Compound; System; Theory; Remark; 0 K thermochemical threshold energy [eV]
the gas-phase dissociative ionization e⁻ + PtOBr2 → PtBr2 + O⁺ + 2 e⁻; -; ωB97M-V//ωB97X-D3(BJ); "not checked against measurements; a ground state's spin is unsure"; 16.17
the gas-phase ion-pair formation e⁻ + SnH3(NHMe) → SnH3⁻ + NHMe⁺ (rearranged) + e⁻; -; ωB97M-V//ωB97X-D3(BJ); not checked against measurements; 6.87
gas-phase dissociative electron attachment e⁻ + In(EtCp)Me2 → In(EtCp)Me⁻ (rearranged) + CH3; -; r2SCAN-D4//ωB97X-D3(BJ); not checked against measurements; 0.56
dissociative electron attachment to gas-phase SiClI2 yielding SiI2⁻ + Cl; -; PBE0-D3(BJ)//ωB97X-D3(BJ); not checked against measurements; 1.22
the gas-phase dissociative electron attachment e⁻ + CF2ClBr → CF2Cl⁻ + Br; -; CCSD(T)//ωB97X-D3(BJ); not checked against measurements; 0.70
ion-pair production in the gas phase (e + CHBrI2 → CHBrI⁺ + I⁻ + e); -; ωB97M-V//ωB97X-D3(BJ); not checked against measurements; 6.86
the gas-phase dissociative ionization e⁻ + ScCl2(OMe) → ScCl2⁺ + OCH3 + 2 e⁻; -; PBE0-D3(BJ)//ωB97X-D3(BJ); not checked against measurements; 11.99
dissociative electron ionisation of an isolated NbOF3 molecule giving neutral NbF3, O⁺ and 2 outgoing electrons; -; ωB97M-V//ωB97X-D3(BJ); "not checked against measurements; a ground state's spin is unsure"; 21.38
gas-phase dissociative electron attachment e⁻ + RuCpEt(CO)2 → RuCpEt(CO)⁻ (rearranged) + CO; -; PBE0-D3(BJ)//ωB97X-D3(BJ); not checked against measurements; 0.96
the gas-phase dissociative electron attachment e⁻ + CrI → Cr + I⁻; -; r2SCAN-D4//ωB97X-D3(BJ); not checked against measurements; -0.41
the gas-phase dissociative ionization e⁻ + MoHF3 → MoHF2 + F⁺ + 2 e⁻; -; CCSD(T)//ωB97X-D3(BJ); not checked against measurements; 22.50
ion-pair production in the gas phase (e + HfCl(OH)3 → Hf(OH)3⁺ + Cl⁻ + e); -; PBE0-D3(BJ)//ωB97X-D3(BJ); not checked against measurements; 8.20
gas-phase dissociative electron attachment e⁻ + 4-MeOC6H4NH2 → C6H6N (SMILES Nc1cc[c]cc1) + OCH3⁻; parent molecule: 4-methoxyaniline; ωB97M-V//ωB97X-D3(BJ); not checked against measurements; 2.84
ionizing electron–molecule collision e + Ir(NH3) → NH3 + Ir⁺ + 2e in the gas phase; -; r2SCAN-D4//ωB97X-D3(BJ); "not checked against measurements; a ground state's spin is unsure"; 9.87
the gas-phase dissociative ionization e⁻ + PbOCl → PbCl + O⁺ + 2 e⁻; -; PBE0-D3(BJ)//ωB97X-D3(BJ); not checked against measurements; 16.47
gas-phase dissociative electron attachment e⁻ + AlH(OMe) → Al(OMe) + H⁻; -; B2GP-PLYP-D3(BJ)//ωB97X-D3(BJ); not checked against measurements; 0.90